Calculated properties

compound, system, theory, remark, result
"MoO2F2 + CO → MoOF2 + CO2 (O transfer, gas phase)", -, PBE0-D3(BJ)//ωB97X-D3(BJ), the same calculation in ωB97M-V missed its lab check on activation energies, "activation enthalpy at 298 K (from separated reactants, triplet path) 268.2 kJ/mol"
gas-phase reaction Ti(MeCp)(OtBu)3 → Ti(MeCp)(OH)(OtBu)2 + Me2C=CH2, -, r2SCAN-D4//PBE0-D3(BJ), not checked against measurements, activation enthalpy at 298 K (one step) 208.2 kJ/mol
abstraction reaction Zn(C2H5)2 + OH → Zn(C2H4)(C2H5) + H2O in the gas phase, -, ωB97M-V//ωB97X-D3(BJ), this method missed its lab check on activation energies, "activation enthalpy at 298 K (from separated reactants, doublet path) -92.1 kJ/mol"
gas-phase reaction Al(NHMe)3 → AlH(NHMe)2 + HN=CH2, -, PBE0-D3(BJ), not checked against measurements; the saddle lies below the separated products, activation enthalpy at 298 K (one step) 185.0 kJ/mol; activation entropy at 298 K and 1 bar (one step) -6 J/(mol K)
gas-phase reaction BMe2(O2CH) → BHMe2 + CO2, -, PBE0-D3(BJ), not checked against measurements, activation enthalpy at 298 K (one step) 133.4 kJ/mol; activation entropy at 298 K and 1 bar (one step) 13 J/(mol K)
gas-phase reaction Y(tBu)3 → YH(tBu)2 + Me2C=CH2, -, r2SCAN-D4//PBE0-D3(BJ), not checked against measurements; the saddle lies below the separated products, activation enthalpy at 298 K (one step) 43.1 kJ/mol
gas-phase reaction TiEt(NMe2)3 → TiH(NMe2)3 + C2H4, -, ωB97M-V//PBE0-D3(BJ), not checked against measurements, activation enthalpy at 298 K (one step) 159.7 kJ/mol; Gibbs energy of activation at 298 K and 1 bar (one step) 163 kJ/mol; Gibbs energy of activation at 500 K and 1 bar (one step) 166 kJ/mol; Gibbs energy of activation at 700 K and 1 bar (one step) 168 kJ/mol
gas-phase reaction Ta(NtBu)(NEt2)3 + HF → Ta(NtBu)F(NEt2)2 + HNEt2, -, PBE0-D3(BJ), not checked against measurements; the reactants first form a complex; the barrier from the reactants' complex may be much higher, "activation enthalpy at 298 K (one step, from separated reactants) -34.0 kJ/mol; activation entropy at 298 K and 1 bar (one step, from separated reactants) -159 J/(mol K)"
the gas-phase reaction SiH(NMe2)3 + HF → SiF(NMe2)3 + H2, -, CCSD(T)//PBE0-D3(BJ), not checked against measurements; the barrier from the reactants' complex may be much higher, "activation enthalpy at 298 K (one step, from separated reactants) 114.5 kJ/mol"
the gas-phase reaction Si(CH3)3(N(CH3)2) + Si(OH)(NH2)3 → Si(CH3)3(OSi(NH2)3) + HN(CH3)2, second reactant: a molecular model of a silanol on nitride; surface modeled: silicon nitride, r2SCAN-D4//ωB97X-D3(BJ), not checked against measurements, "activation enthalpy at 298 K (from separated reactants, singlet path) 48.7 kJ/mol"
gas-phase reaction Al(iPr)3 + NH3 → Al(iPr)2(NH2) + C3H8, -, CCSD(T)//PBE0-D3(BJ), not checked against measurements; the barrier from the reactants' complex may be much higher, "activation enthalpy at 298 K (one step, from separated reactants) 2.6 kJ/mol"
SiH(CH3)3 + Zn(C2H5)2 → SiH(CH2CH3)(CH3)2 + Zn(C2H5)(CH3) (gas-phase ligand exchange), -, ωB97M-V//ωB97X-D3(BJ), not checked against measurements, "activation enthalpy at 298 K (from separated reactants, singlet path) 185.7 kJ/mol"
gas-phase reaction TiCp2Cl2 + HF → TiCp2FCl + HCl, -, r2SCAN-D4//PBE0-D3(BJ), not checked against measurements; the barrier from the reactants' complex may be much higher, "activation enthalpy at 298 K (one step, from separated reactants) 39.2 kJ/mol"
gas-phase oxidative addition of HCl to IrCl3 to form IrHCl4, -, PW6B95-D3(BJ)//ωB97X-D3(BJ), the same calculation in ωB97M-V missed its lab check on activation energies; strong spin-orbit coupling is left out, "activation enthalpy at 298 K (from separated reactants, triplet path) -4.3 kJ/mol"
gas-phase reaction Ca(OiPr)2 → Ca(OH)(OiPr) + propene, -, ωB97M-V//PBE0-D3(BJ), not checked against measurements, activation enthalpy at 298 K (one step) 265.6 kJ/mol; Gibbs energy of activation at 298 K and 1 bar (one step) 265 kJ/mol; Gibbs energy of activation at 500 K and 1 bar (one step) 264 kJ/mol; Gibbs energy of activation at 700 K and 1 bar (one step) 264 kJ/mol
gas-phase reaction NbEt5 → NbHEt4 + C2H4, -, r2SCAN-D4//ωB97M-V, not checked against measurements, activation enthalpy at 298 K (one step) 107.4 kJ/mol
gas-phase reaction SiMeCl3 + NH3 → SiCl3(NH2) + CH4, -, r2SCAN-D4//PBE0-D3(BJ), not checked against measurements; the barrier from the reactants' complex may be much higher, "activation enthalpy at 298 K (one step, from separated reactants) 190.0 kJ/mol"
gas-phase abstraction Ir(MeCp)(chd) + CH3 → Ir(cyclo[CH2CHCHCHCHCH])(MeCp) + CH4, "chd: 1,3-cyclohexadiene", PBE0-D3(BJ)//ωB97X-D3(BJ), the same calculation in ωB97M-V missed its lab check on activation energies, "activation enthalpy at 298 K (from separated reactants, doublet path) 19.5 kJ/mol"
gas-phase reaction Sc(OtBu)3 → Sc(OH)(OtBu)2 + Me2C=CH2, -, ωB97M(2)//PBE0-D3(BJ), not checked against measurements, activation enthalpy at 298 K (one step) 269.1 kJ/mol
the gas-phase reaction Al(NHtBu)3 → Al(NH2)(NHtBu)2 + Me2C=CH2, -, PBE0-D3(BJ), not checked against measurements, activation enthalpy at 298 K (one step) 266.1 kJ/mol; activation entropy at 298 K and 1 bar (one step) 6 J/(mol K)
gas-phase reaction Zr(OEt)4 + H2O → Zr(OH)(OEt)3 + EtOH, -, r2SCAN-D4//PBE0-D3(BJ), not checked against measurements; the saddle lies below the separated products; the reactants first form a complex; the barrier from the reactants' complex may be much higher, "activation enthalpy at 298 K (one step, from separated reactants) -21.6 kJ/mol"
gas-phase reaction WF4 + NH3 → WF3(NH2) + HF, -, ωB97M-V//PBE0-D3(BJ), not checked against measurements; spin-contaminated; the barrier from the reactants' complex may be much higher, "activation enthalpy at 298 K (one step, from separated reactants) 57.1 kJ/mol; Gibbs energy of activation at 298 K and 1 bar (one step, from separated reactants) 99 kJ/mol; Gibbs energy of activation at 500 K and 1 bar (one step, from separated reactants) 128 kJ/mol; Gibbs energy of activation at 700 K and 1 bar (one step, from separated reactants) 156 kJ/mol"
gas-phase reaction Ru(chd)(CO)2 + Si(OH)(NH2)3 → RuH(OSi(NH2)3)(chd)(CO)2, "second reactant: a molecular model of a silanol on nitride; surface modeled: silicon nitride; chd: 1,3-cyclohexadiene", ωB97M-V//ωB97X-D3(BJ), "not checked against measurements; part of the path wasn't followed, so the barrier may be higher", "activation enthalpy at 298 K (from separated reactants, singlet path) 75.9 kJ/mol"
gas-phase reaction AlH3(NEtMe2) + NH3 → AlH2(NH2)(NEtMe2) + H2, -, ωB97M(2)//PBE0-D3(BJ), not checked against measurements; the barrier from the reactants' complex may be much higher, "activation enthalpy at 298 K (one step, from separated reactants) 79.3 kJ/mol"
the gas-phase reaction SiHMe3 + HF → SiHMe2F + CH4, -, CCSD(T)//PBE0-D3(BJ), not checked against measurements; the barrier from the reactants' complex may be much higher, "activation enthalpy at 298 K (one step, from separated reactants) 157.5 kJ/mol"
gas-phase reaction Sc(acac)3 → Sc(acac)2(CH3) + CH3C(O)CHCO, acac: acetylacetonate, RPBE//ωB97M-V, "the same calculation in ωB97M-V missed its lab check on main-group barriers; a bond opens before this saddle, over an unknown barrier", activation enthalpy at 298 K (one step) 287.4 kJ/mol
gas-phase reaction Te(NMe2)2 → TeH(NMe2) + MeN=CH2, -, CCSD(T)//PBE0-D3(BJ), not checked against measurements, activation enthalpy at 298 K (one step) 186.4 kJ/mol
gas-phase reaction Li(OEt) → LiH + MeCHO, -, r2SCAN-D4//PBE0-D3(BJ), not checked against measurements; the saddle lies below the separated products, activation enthalpy at 298 K (one step) 132.6 kJ/mol
the gas-phase reaction SnH3(NEtMe) → SnH2 + HNEtMe, -, PBE0-D3(BJ), not checked against measurements, activation enthalpy at 298 K (one step) 171.2 kJ/mol; activation entropy at 298 K and 1 bar (one step) 1 J/(mol K)
gas-phase abstraction Ru(cymene)(chd) + H → Ru(cyclo[CH2CHCHCHCHCH])(cymene) + H2, "chd: 1,3-cyclohexadiene, cymene: p-cymene", PBE0-D3(BJ)//ωB97X-D3(BJ), the same calculation in ωB97M-V missed its lab check on activation energies, "activation enthalpy at 298 K (from separated reactants, doublet path) -1.7 kJ/mol"
gas-phase reaction Sb(OEt)3 + NH3 → Sb(NH2)(OEt)2 + EtOH, -, ωB97M-V//PBE0-D3(BJ), not checked against measurements; the barrier from the reactants' complex may be much higher, "activation enthalpy at 298 K (one step, from separated reactants) 73.8 kJ/mol; Gibbs energy of activation at 298 K and 1 bar (one step, from separated reactants) 125 kJ/mol; Gibbs energy of activation at 500 K and 1 bar (one step, from separated reactants) 159 kJ/mol; Gibbs energy of activation at 700 K and 1 bar (one step, from separated reactants) 193 kJ/mol"
gas-phase reaction Al(N(CH3)2)Cl2 → AlHCl2 + CH3NCH2, -, ωB97M(2)//PBE0-D3(BJ), the same calculation in ωB97M-V missed its lab check on main-group barriers; the saddle lies below the separated products, activation enthalpy at 298 K (one step) 168.8 kJ/mol